{"formula": "ordered Sn0.5Si0.5O2", "sg": "Pc", "case": "neutral O(i), supercell size: 24 atoms", "xc": "hybrid DFT (HSE06)", "calculated widest DOS gap near the Fermi level EF [eV]": 3.966, "calculated energy separation between the highest filled and lowest empty states [eV]": 3.966}
{"formula": "dhcp cobalt (0001)", "case": "4.0 Å slab", "xc": "DFT-PBEsol", "net spin moment [μ_B/atom]": 1.68}
{"formula": "ordered Hg0.75Zn0.25Te", "sg": "P-43m", "case": "Bi(Te), 1/16 substitution", "xc": "DFT (LDA)", "remark": "doubtful: it includes the strain energy of another functional's geometry", "substitution energy [eV]": 1.27}
{"formula": "silver copper sulfide (AgCuS)", "sg": "Pnma", "case": "Cl(S), 1/8 substitution", "xc": "DFT (r2SCAN)", "substitution energy [eV]": 0.52}
{"formula": "wurtzite boron phosphide (10-10)", "case": "11.1 Å slab", "xc": "HSE06@PBE", "E_vac − E_VBM [eV]": 5.41}
{"formula": "SnSi5C6", "sg": "P31m", "case": "neutral C vacancy (site 3 of 3), 36-atom cell", "xc": "TASK", "remark": "doubtful", "M_tot per cell [μB]": 0.221, "largest atomic spin magnetic moment [μB]": 0.019}
{"formula": "Pb6SeS5 (010)", "sg": "C2/m", "case": "12.8 Å slab", "xc": "DFT-PBE", "E_vac − E_VBM [eV]": 4.59}
{"formula": "ordered Ta0.5Nb0.5", "sg": "Pm-3m", "xc": "optB88-vdW", "remark": "doubtful: it includes the strain energy of another functional's geometry", "mixing enthalpy (reference states: Ta and Nb, both in space group Im-3m) [meV atom⁻¹]": -3.090}